Calculated properties

Formula; Symmetry; System; Functional; Result
YPdGe; F-43m; (110) surface, 6.8 Å film; PBE; density of states within about 0.2 eV of the Fermi level 0.704 states/eV per atom
C49 ZrSi2; -; -; PBEsol; density of states within about 0.2 eV of the Fermi level 0.222 states/eV per atom
1T-TaSe2; P-3m1; sheet, 2 layers; PBE+D3(BJ); density of states within about 0.2 eV of the Fermi level 0.532 states/eV per atom
TiB; Pnma; (001) facet, 6.7 Å film; LDA; density of states within about 0.2 eV of the Fermi level 0.803 states/eV per atom
TiPtSi2; -; slab model of the (010) surface, about 13 Å thick (on the ordered crystal's own axes), with Ni for the outermost Pt; PBE; density of states within about 0.2 eV of the Fermi level 0.576 states/eV per atom
MoOS; P4/nmm; -; PBE+D3(BJ); density of states within about 0.2 eV of the Fermi level 0.565 states/eV per atom
YGa2; P6/mmm; -; optB88-vdW; "density of states within about 0.2 eV of the Fermi level 0.412 states/eV per atom; mean Fermi velocity 6.242 10⁵ m/s"
1T-TiSe2; P-3m1; ultrathin sheet, 1 layer; PBEsol; density of states within about 0.2 eV of the Fermi level 0.312 states/eV per atom
Li3Mg2; -; slab model of the (110) surface, about 9 Å thick, with Sc for the outermost Li; PBEsol; density of states within about 0.2 eV of the Fermi level 1.010 states/eV per atom
TiTaRu2; P4/mmm; (110) facet, 4.4 Å film; LDA; density of states within about 0.2 eV of the Fermi level 0.762 states/eV per atom
W; -; slab model of the (110) surface, about 11 Å thick; PBE; density of states within about 0.2 eV of the Fermi level 0.689 states/eV per atom
ordered TaAs0.5P0.5; Imm2; -; PBE+SOC; density of states within about 0.2 eV of the Fermi level 0.127 states/eV per atom